First-principles data

| compound | space group | theory | magnetic moment [μB per atom] |
|---|---|---|---|
| cubic tricopper nitride | #221 | r2SCAN | 0.00 |